Simulation summary

We ran LAK on orthorhombic Sc<sub>3</sub>FeO<sub>6</sub> [Cmc2<sub>1</sub>, orthorhombic] (remark: not the ground state) and found that its computed E<sub>gap</sub> is 2.53 eV.
We ran HSE06 on Li4HF3 [Pm-3m] and found that its volume is 8.1 Å³ per atom.
We ran HSE06 on triclinic LuSeO<sub>3</sub>F [P-1, triclinic] and found that its energy at which optical absorption first reaches 10 per micrometre is 5.906 eV, its optical reflectance for 589 nm light is 8.380 %, its n at 589 nm is 1.815, its extinction coefficient k at 589 nm is 0.000, its n at 193 nm is 2.232 and its extinction coefficient k at 193 nm is 0.503.
When Zn5STe4 [I-4] is calculated with PBEsol, the volume is 26.0 Å³ per atom.